- Ru(0001)-p(2×2)-O (θ = 1/4, hcp sites), surface Ru atom (bonded to O and 9 Ru, and to Zr of the adsorbate; 1.2 Å below the adsorbate-free surface's top heavy atom) beside intact adsorbed ZrCl4, at a coverage of 0.99/nm²: PBEsol ΔSCF on r²SCAN+rVV10 geometries (remark: its lab check passed, but had no case like this) core-level Ru 3d5/2 binding energy (from the Fermi level, calibrated to one measured line) 279.74 eV, core-level Ru 3d5/2 binding-energy shift (relative to the substrate's own line) -0.25 eV
- clean (110) surface of RuAl, surface Ru atom (bonded to 6 Al and 4 Ru, and to O and Si of the adsorbate; 0.2 Å above the adsorbate-free surface's top heavy atom) beside reacted Si(OEt)4 (split into C6H15O3Si (on Al and Ru) and C2H5O (on Al and Ru)), at a coverage of 1.00/nm²: RPBE ΔSCF on r²SCAN+rVV10 geometries (remark: its lab check passed, but had no case like this; its calibration, in a metal, may not carry over; other products may be lower) core-level Ru 3d5/2 binding energy (from the Fermi level, calibrated to one measured line) 279.02 eV